- m-zirconium(IV) oxide, hydrogen interstitial adjacent to nitrogen on the oxygen site, charge +1, spin 1/2, on the O site with 3 Zr at a mean 2.09 Å, about C1 symmetry, nucleus: Zr with 6 O at 2.05 to 2.23 Å and 1 N at 2.37 Å, 2.37 Å from the atom with the most spin: PBEsol on HSE06 geometries (remark: this charge is never the stable one; the isotropic part lacks core polarization) axial hyperfine parameter b of ⁹¹Zr (defined by A∥ = a + 2b) -3.82 MHz